Computed values

3R-TaS2 (R3m), -0.5% uniaxial strain along [1-100] | vdW-DF-C09 | calculated band gap: 0.00 eV
NaLi$_3$O$_4$ (P1, No. 1), P1 site ordering | HSE (remark: doubtful: the cells may differ in a second way, such as a distortion that only some of them made, so their differences needn't come from the stated change) | calculated band gap: 4.58 eV
alpha′-Ag$_3$In, uniaxially strained by +2.4% along [110], zero transverse strain | LDA (VWN) | calculated band gap: 0.00 eV
NbPdSi (Pnma), -1% uniaxial strain along [100] | GGA-PBEsol | calculated band gap: 0.00 eV
SbGa$_3$Se$_4$Te$_2$ (Cm, No. 8), under uniaxial strain of +1.6% in the [100] direction | DFT-LDA | calculated band gap: 0.56 eV
indium disilicate (C2/m, No. 12), under uniaxial strain of +1% in the [001] direction | HSE06@PBE (remark: doubtful: the k-points may have missed a band edge, or a crossing of bands) | calculated band gap: 4.67 eV
BaCaMnCoO$_5$ (I4/mmm, No. 139), under uniaxial strain of -1% in the [001] direction | HSE (remark: doubtful: the run may have ended in a false, metastable or unconverged electronic or spin state) | calculated band gap: 0.00 eV
ε-molybdenum trioxide, strained +1.5% in shear between [100] and [010] | r2SCAN+rVV10 | calculated band gap: 2.25 eV [lab value: unstrained MoO3 (Pnma): band gap 2.9 eV (direct)]
Cr$_2$CuN (Pmmn, No. 59) | HSE | calculated band gap: 0.00 eV
Sn$_8$Si$_7$C (R3m, No. 160), pressurized to 2 GPa | BEEF-vdW | calculated band gap: 0.00 eV
silver aluminum telluride (I-42d, No. 122), biaxially strained by +3% in the (100) plane | HSE | calculated band gap: 1.95 eV [lab value: unstrained AgAlTe2 (chalcopyrite, I-42d): band gap 2.27 eV (300 K)]
Ba$_2$Sr$_4$N$_3$H$_3$ (C2/m, No. 12) | r2SCAN+rVV10 | calculated band gap: 1.99 eV